Simulation summary

Compound	Space group	Method	Remark	Result
4H-AlN	-	r2SCAN meta-GGA	signs depend on the cell's orientation	second-order nonlinear coefficient d33 1.86 pm/V; second-order nonlinear coefficient d31 0.20 pm/V
Cu₂AlBS₄	I-4, no. 82	r2SCAN meta-GGA	signs depend on the cell's orientation	second-order nonlinear coefficient d31 -5.95 pm/V; second-order nonlinear coefficient d14 -2.77 pm/V
orthorhombic SiP	-	r2SCAN meta-GGA	signs depend on the cell's orientation	second-order nonlinear coefficient d33 0.03 pm/V
Al₇BN₈	Cm, no. 8	r2SCAN meta-GGA	signs depend on the cell's orientation	second-order nonlinear coefficient d12 -0.14 pm/V; second-order nonlinear coefficient d13 0.12 pm/V
ZnAlON	Pca21	r2SCAN meta-GGA	signs depend on the cell's orientation	second-order nonlinear coefficient d33 -0.29 pm/V
Na₃BiO₃	I-43m, no. 217	r2SCAN meta-GGA	signs depend on the cell's orientation	second-order nonlinear coefficient d14 -0.06 pm/V
Mg₂(PO₄)Cl	Pna2₁, no. 33	r2SCAN meta-GGA	signs depend on the cell's orientation	second-order nonlinear coefficient d33 -0.01 pm/V